Task: estimate the LDA result for antipolar orthorhombic (Pbca) ZrO2 with Si on 3.12% of the cation sites and uncompensated vacancies on 1.56% of the O sites (stress-free, one quasi-random Zr31SiO63 cell) (remark: not checked against measurements).
Answer: relative energy (polar Pca2_1 phase = 0) 1.1 meV per formula unit

Q: What does HSE06 on r2SCAN+rVV10 geometries give for t-phase Hf0.5Zr0.5O2 (P42/nmc) with 9.38% Cd (cation-site basis) and 4.69% compensating O vacancies (O-site basis) (zero external stress, random alloy modelled by one Zr15Hf14Cd3O61 SQS) (remark: the same calculation in r2SCAN+rVV10 missed its lab check; the polar phase is strongly distorted; a more distorted form of the stress-free polar phase is lower; the tetragonal cell is distorted, and is tetragonal only on average)?
A: The relative energy (polar Pca2_1 phase = 0) is -46.3 meV per formula unit.

Task: estimate the r2SCAN result for antipolar Hf0.5Zr0.5O2 (orthorhombic, Pbca, No. 61) with cation-site occupancies of 3.12% La and 3.12% Ga and a compensating O-site vacancy fraction of 1.56% (zero external stress, random alloy modelled by one Hf15Zr15LaGaO63 SQS) (remark: not checked against measurements).
Answer: relative energy (polar Pca2_1 phase = 0) -14.4 meV per formula unit

Task: estimate the r2SCAN result for monoclinic (P21/c) HfO2 with Al on 12.5% of the cation sites, Ce on 6.25% of the cation sites and compensating vacancies on 3.12% of the O sites (stress-free, one quasi-random Hf26Al4Ce2O62 cell) (remark: not checked against measurements).
Answer: relative energy (polar Pca2_1 phase = 0) -59.7 meV per formula unit

Q: What does HSE06 on r2SCAN+rVV10 geometries give for tetragonal ZrO2 (P42/nmc) with cation sites 6.25% occupied by Ge and O sites 3.12% vacant, uncompensated (zero external stress, random alloy modelled by one Zr30Ge2O62 SQS) (remark: the same calculation in r2SCAN+rVV10 missed its lab check)?
A: The relative energy (polar Pca2_1 phase = 0) is -5.9 meV per formula unit.

Task: estimate the PBEsol result for antipolar ZrO2 (orthorhombic, Pbca, No. 61) with cation-site occupancies of 6.25% Gd and 6.25% Ga and a compensating O-site vacancy fraction of 3.12% (zero external stress, random alloy modelled by one Zr28Gd2Ga2O62 SQS) (remark: not checked against measurements).
Answer: relative energy (polar Pca2_1 phase = 0) 2.4 meV per formula unit

Q: What does HSE06 on r2SCAN+rVV10 geometries give for antipolar HfO2 (orthorhombic, Pbca, No. 61) with cation-site occupancies of 6.25% Al and 6.25% Y and a compensating O-site vacancy fraction of 3.12% (zero external stress, random alloy modelled by one Hf28Al2Y2O62 SQS) (remark: not checked against measurements; the polar phase is strongly distorted)?
A: The relative energy (polar Pca2_1 phase = 0) is -5.5 meV per formula unit.

Q: What does PBEsol give for t-phase Hf0.5Zr0.5O2 (P42/nmc) with 6.25% Gd (cation-site basis) and 1.56% compensating O vacancies (O-site basis) (zero external stress, random alloy modelled by one Hf15Zr15Gd2O63 SQS) (remark: the same calculation in r2SCAN+rVV10 missed its lab check)?
A: The relative energy (polar Pca2_1 phase = 0) is 14.7 meV per formula unit.